Simulation summary

* Rb2K2SI2 (space group I4/mmm): r²SCAN+SOC spin-orbit-induced spin splitting in the valence band 0.00 meV, valence-band linear Rashba/Dresselhaus spin-splitting coefficient 0.00 eV Å, conduction-band spin splitting 0.00 meV, spin-splitting coefficient α for conduction electrons 0.00 eV Å
* cryolithionite (Al2Li3Na3F12): r²SCAN+SOC spin-orbit-induced spin splitting in the valence band 0.00 meV, valence-band linear Rashba/Dresselhaus spin-splitting coefficient 0.00 eV Å, conduction-band spin splitting 0.00 meV, spin-splitting coefficient α for conduction electrons 0.00 eV Å
* CsCaInO3 (space group Cmcm): r²SCAN+SOC spin-orbit-induced spin splitting in the valence band 0.00 meV, valence-band linear Rashba/Dresselhaus spin-splitting coefficient 0.00 eV Å, conduction-band spin splitting 0.00 meV, spin-splitting coefficient α for conduction electrons 0.00 eV Å
* cinnabar-type HgSe: r²SCAN+SOC spin-orbit-induced spin splitting in the valence band 32 meV, conduction-band spin splitting 0.00 meV, spin-splitting coefficient α for conduction electrons 0.07 eV Å
* tetragonal CsAlN4H8 (space group P4/n): r²SCAN+SOC spin-orbit-induced spin splitting in the valence band 0.00 meV, valence-band linear Rashba/Dresselhaus spin-splitting coefficient 0.00 eV Å, conduction-band spin splitting 0.00 meV, spin-splitting coefficient α for conduction electrons 0.00 eV Å
* orthorhombic YbBr2 (space group Pnnm): r²SCAN+SOC spin-orbit-induced spin splitting in the valence band 0.00 meV, valence-band linear Rashba/Dresselhaus spin-splitting coefficient 0.00 eV Å, conduction-band spin splitting 0.00 meV, spin-splitting coefficient α for conduction electrons 0.00 eV Å
* orthorhombic YPS (space group Pnma): r²SCAN+SOC spin-orbit-induced spin splitting in the valence band 0.00 meV, valence-band linear Rashba/Dresselhaus spin-splitting coefficient 0.00 eV Å, conduction-band spin splitting 0.00 meV, spin-splitting coefficient α for conduction electrons 0.00 eV Å
* monoclinic In2Se5 (space group C2/c): r²SCAN+SOC spin-orbit-induced spin splitting in the valence band 0.00 meV, valence-band linear Rashba/Dresselhaus spin-splitting coefficient 0.00 eV Å, conduction-band spin splitting 0.00 meV, spin-splitting coefficient α for conduction electrons 0.00 eV Å